Computed values

cubic sodium antimonide, -1% uniaxial deformation along [001] | LDA | elastic strain energy: 0.095 meV per atom | uniaxial stress σ (positive in tension): -0.103 GPa
orthorhombic CoLuC₂ (space group No. 38), under +1.5% shear between [001] and [010] | PET-OMat-S (machine-learned potential) | elastic strain energy: 1.155 meV per atom | τ_shear: 2.164 GPa
trigonal GaBNP (space group No. 156), under biaxial strain of -4.5% in the (10-10) plane | PBEsol | elastic strain energy: 69.69 meV per atom | avg. in-plane stress (+ = tension): -22.29 GPa
trigonal InLaSi₂ (space group No. 164), under biaxial strain of -4.5% in the (11-20) plane | PET-OMAD-S (machine-learned potential) | elastic strain energy: 31.33 meV per atom | avg. in-plane stress (+ = tension): -5.447 GPa